First-principles data

orthorhombic Cu2GeSe3 / DFT-LDA (remark: doubtful: it includes the strain energy of another functional's geometry) / formation energy from the elements -0.2 eV atom⁻¹; vs observed: formation enthalpy -174.5 kJ/mol (298 K, EMF)
Ge3N4 [P31c] / r2SCAN+D3(BJ) / formation energy from the elements -0.2 eV atom⁻¹; vs observed: Ge3N4 (phase not stated): formation enthalpy -15.7 kcal/mol (298 K)
Sc-Cu-Zn compound Sc2Cu2Zn [P4/mbm, no. 127] / r²SCAN / formation energy from the elements -0.3 eV atom⁻¹
Ba-Ag-Zn compound BaAgZn2 [R-3m, no. 166] / rev-vdW-DF2 (remark: doubtful: it includes the strain energy of another functional's geometry) / formation energy from the elements -0.2 eV atom⁻¹
Zr3GeSi [Cmmm] / N12 / formation energy from the elements -1.1 eV atom⁻¹
cobalt platinum germanide CoPt7Ge4 [Pm, no. 6] / SOGGA (remark: doubtful: it includes the strain energy of another functional's geometry) / formation energy from the elements -0.3 eV atom⁻¹
GaAlP2 [P21/m] / GAM (remark: doubtful: it includes the strain energy of another functional's geometry) / formation energy from the elements 0.0 eV atom⁻¹
WSeTe [C2/m, no. 12] / MACE-MPA-0 (machine-learned potential) (remark: doubtful: it includes the strain energy of another functional's geometry) / formation energy from the elements -0.3 eV atom⁻¹
lithium barium magnesium silicide Li2BaMg2Si2 [R-3m, no. 166] / GGA-PBEsol / formation energy from the elements -0.3 eV atom⁻¹
lead manganese bromide PbMnBr4 [P2/m, no. 10] / r2SCAN+D3(BJ) / formation energy from the elements -1.3 eV atom⁻¹
Mg-Sc compound Mg5Sc3 [I4/mmm, no. 139] / HSE (remark: doubtful: it includes the strain energy of another functional's geometry) / formation energy from the elements 0.0 eV atom⁻¹
CrRu5 [P-62m] / r2SCAN-L (remark: doubtful: it includes the strain energy of another functional's geometry) / formation energy from the elements 0.0 eV atom⁻¹
Y3Ru2Ni [P4/mmm] / GGA-PBEsol / formation energy from the elements -0.3 eV atom⁻¹
Rh-Pt compound Rh2Pt5 [C2/m, no. 12] / PET-OMat-S (machine-learned potential) / formation energy from the elements 0.0 eV atom⁻¹
Al3Ni2CoZr2Hf [Amm2, no. 38] / r²SCAN / formation energy from the elements -0.6 eV atom⁻¹
Sn4Ge4SeSTe6 [Pm, no. 6] / DFT-LDA / formation energy from the elements -0.2 eV atom⁻¹
Hf-Pd-In compound HfPd2In [P4/mmm, no. 123] / r2SCAN+SOC (remark: doubtful: it includes the strain energy of another functional's geometry) / formation energy from the elements -0.7 eV atom⁻¹
Zr4SO3H4Br4 [R3m] / r2SCAN+D3(BJ) / formation energy from the elements -1.8 eV atom⁻¹
Ba2CoN2 [C2/m] / HSE (remark: doubtful: it includes the strain energy of another functional's geometry) / formation energy from the elements -0.3 eV atom⁻¹
CaMgIn [P4/nmm] / MACE-MPA-0 (machine-learned potential) / formation energy from the elements -0.3 eV atom⁻¹
Co3Cu [P-6m2] / MS-B86bl (remark: doubtful: it includes the strain energy of another functional's geometry) / formation energy from the elements 0.1 eV atom⁻¹
Y4SiSeS2 [P2/m, no. 10] / GGA-PBEsol / formation energy from the elements -1.8 eV atom⁻¹
PtHf3S4Te4 [P2/m, no. 10] / rVV10 / formation energy from the elements -0.9 eV atom⁻¹
Ga5P4As [I-4m2, no. 119] / AM05 (remark: doubtful: it includes the strain energy of another functional's geometry) / formation energy from the elements -0.4 eV atom⁻¹
Sc3As2Se [Immm, no. 71] / GGA-PBEsol / formation energy from the elements -1.6 eV atom⁻¹
VCu2 [I4/mmm] / AM05 (remark: doubtful: it includes the strain energy of another functional's geometry) / formation energy from the elements 0.1 eV atom⁻¹
Rb2AsSnH [P2_1/m, no. 11] / PET-OMat-S (machine-learned potential) / formation energy from the elements -0.3 eV atom⁻¹
V-Ni compound VNi3 [Pmmn, no. 59] / SOGGA / formation energy from the elements -0.3 eV atom⁻¹
Ge5SeS5 [P1, no. 1] / PET-OMat-S (machine-learned potential) / formation energy from the elements -0.2 eV atom⁻¹
lanthanum iron silicide LaFeSi3 [I4mm, no. 107] / HSE (remark: doubtful: it includes the strain energy of another functional's geometry) / formation energy from the elements -0.3 eV atom⁻¹
Zr4NS [I4_1md, no. 109] / r2SCAN-L (remark: doubtful: it includes the strain energy of another functional's geometry) / formation energy from the elements -1.2 eV atom⁻¹
Ta-Ru-Pt compound TaRuPt4 [F-43m, no. 216] / MACE-MPA-0 (machine-learned potential) / formation energy from the elements 0.0 eV atom⁻¹